{"formula": "orthorhombic Pd8Cu2Se", "sg": "Immm, #71", "xc": "DFT-r2SCAN", "unscreened Drude plasma frequency ħω_p [eV]": 3.70, "minimum principal-axis bare plasma energy ħω_p,min [eV]": 3.45, "LSPR quality factor −ε′/ε″ (λ = 633 nm)": 0.34, "solar absorptance of an opaque sample [%]": 35, "visible light transmittance of a 10 nm film [%]": 25, "energy width ΔE of the hyperbolic window [eV]": 0.00}
{"formula": "orthorhombic BaSrCuGeSi2", "sg": "Fmmm, #69", "xc": "DFT-r2SCAN", "unscreened Drude plasma frequency ħω_p [eV]": 1.66, "minimum principal-axis bare plasma energy ħω_p,min [eV]": 1.25, "energy of the lowest plasmon mode [eV]": 11.98, "solar absorptance of an opaque sample [%]": 59, "visible light transmittance of a 10 nm film [%]": 30, "energy width ΔE of the hyperbolic window [eV]": 0.00}
{"formula": "La6P3SeS2", "sg": "C2/m", "xc": "r2SCAN+rVV10", "unscreened Drude plasma frequency ħω_p [eV]": 4.21, "minimum principal-axis bare plasma energy ħω_p,min [eV]": 4.07, "energy of the lowest plasmon mode [eV]": 1.56, "energy width of the transparent range above the plasmon [eV]": 0.57, "solar absorptance of an opaque sample [%]": 56, "visible light transmittance of a 10 nm film [%]": 74}
{"formula": "SmMgPt", "sg": "P-62m", "xc": "DFT-r2SCAN", "unscreened Drude plasma frequency ħω_p [eV]": 3.50, "minimum principal-axis bare plasma energy ħω_p,min [eV]": 2.89, "energy of the lowest plasmon mode [eV]": 12.44, "LSPR quality factor −ε′/ε″ (λ = 633 nm)": 0.11, "solar absorptance of an opaque sample [%]": 38, "visible light transmittance of a 10 nm film [%]": 26}
{"formula": "B2 UAs", "xc": "DFT-r2SCAN", "unscreened Drude plasma frequency ħω_p [eV]": 1.55, "energy of the lowest plasmon mode [eV]": 15.95, "solar absorptance of an opaque sample [%]": 51, "visible light transmittance of a 10 nm film [%]": 25, "mean interband ε″ (800–2500 nm)": 23}
{"formula": "cubic Th2Rh6B", "sg": "Fm-3m, #225", "xc": "DFT-r2SCAN", "unscreened Drude plasma frequency ħω_p [eV]": 5.05, "energy of the lowest plasmon mode [eV]": 12.63, "solar absorptance of an opaque sample [%]": 48, "visible light transmittance of a 10 nm film [%]": 31, "mean interband ε″ (800–2500 nm)": 21}
{"formula": "Sc2AgIn", "sg": "Fm-3m", "xc": "DFT-r2SCAN", "unscreened Drude plasma frequency ħω_p [eV]": 3.02, "energy of the lowest plasmon mode [eV]": 12.11, "solar absorptance of an opaque sample [%]": 50, "visible light transmittance of a 10 nm film [%]": 34, "mean interband ε″ (800–2500 nm)": 26}
{"formula": "monoclinic Mg2Pd5Pt5", "sg": "C2/m, #12", "xc": "DFT-r2SCAN", "unscreened Drude plasma frequency ħω_p [eV]": 4.38, "minimum principal-axis bare plasma energy ħω_p,min [eV]": 2.83, "LSPR quality factor −ε′/ε″ (λ = 633 nm)": 0.63, "solar absorptance of an opaque sample [%]": 28, "visible light transmittance of a 10 nm film [%]": 21, "energy width ΔE of the hyperbolic window [eV]": 0.00}
{"formula": "orthorhombic NiCu3Al2", "sg": "Cmmm, #65", "xc": "DFT-r2SCAN", "unscreened Drude plasma frequency ħω_p [eV]": 7.30, "minimum principal-axis bare plasma energy ħω_p,min [eV]": 6.99, "energy of the lowest plasmon mode [eV]": 17.14, "LSPR quality factor −ε′/ε″ (λ = 633 nm)": 0.04, "solar absorptance of an opaque sample [%]": 30, "visible light transmittance of a 10 nm film [%]": 27}
{"formula": "Hf5Sn3", "sg": "P63/mcm", "xc": "DFT-r2SCAN", "unscreened Drude plasma frequency ħω_p [eV]": 2.66, "minimum principal-axis bare plasma energy ħω_p,min [eV]": 2.22, "energy of the lowest plasmon mode [eV]": 16.47, "solar absorptance of an opaque sample [%]": 48, "visible light transmittance of a 10 nm film [%]": 21, "energy width ΔE of the hyperbolic window [eV]": 0.00}
{"formula": "tetragonal CaIr2GaGe", "sg": "P4/nmm, #129", "xc": "DFT-r2SCAN", "unscreened Drude plasma frequency ħω_p [eV]": 4.16, "minimum principal-axis bare plasma energy ħω_p,min [eV]": 3.67, "energy of the lowest plasmon mode [eV]": 14.77, "solar absorptance of an opaque sample [%]": 42, "visible light transmittance of a 10 nm film [%]": 25, "energy width ΔE of the hyperbolic window [eV]": 0.00}
{"formula": "cubic NbPd3Se4", "sg": "P-43m, #215", "xc": "r2SCAN+rVV10", "unscreened Drude plasma frequency ħω_p [eV]": 2.60, "energy of the lowest plasmon mode [eV]": 1.83, "energy width of the transparent range above the plasmon [eV]": 0.00, "solar absorptance of an opaque sample [%]": 62, "visible light transmittance of a 10 nm film [%]": 59, "mean interband ε″ (800–2500 nm)": 12}
{"formula": "tetragonal MnCoAl2", "sg": "I4/mmm, #139", "xc": "DFT-r2SCAN", "unscreened Drude plasma frequency ħω_p [eV]": 3.08, "minimum principal-axis bare plasma energy ħω_p,min [eV]": 2.45, "energy of the lowest plasmon mode [eV]": 18.69, "solar absorptance of an opaque sample [%]": 46, "visible light transmittance of a 10 nm film [%]": 20, "energy width ΔE of the hyperbolic window [eV]": 0.00}
{"formula": "orthorhombic ordered Ta2.2Nb0.8B4", "sg": "Immm, #71", "xc": "DFT-r2SCAN", "unscreened Drude plasma frequency ħω_p [eV]": 5.89, "minimum principal-axis bare plasma energy ħω_p,min [eV]": 5.40, "energy of the lowest plasmon mode [eV]": 23.35, "LSPR quality factor −ε′/ε″ (λ = 633 nm)": 0.11, "solar absorptance of an opaque sample [%]": 39, "visible light transmittance of a 10 nm film [%]": 26}
{"formula": "monoclinic La3Si2O", "sg": "C2/c, #15", "xc": "DFT-r2SCAN", "unscreened Drude plasma frequency ħω_p [eV]": 1.86, "minimum principal-axis bare plasma energy ħω_p,min [eV]": 1.40, "energy of the lowest plasmon mode [eV]": 13.12, "solar absorptance of an opaque sample [%]": 56, "visible light transmittance of a 10 nm film [%]": 29, "energy width ΔE of the hyperbolic window [eV]": 0.00}
{"formula": "hexagonal ScRh6Sb4", "sg": "P-6m2, #187", "xc": "DFT-r2SCAN", "unscreened Drude plasma frequency ħω_p [eV]": 2.46, "minimum principal-axis bare plasma energy ħω_p,min [eV]": 2.38, "energy of the lowest plasmon mode [eV]": 19.57, "solar absorptance of an opaque sample [%]": 49, "visible light transmittance of a 10 nm film [%]": 23, "energy width ΔE of the hyperbolic window [eV]": 0.00}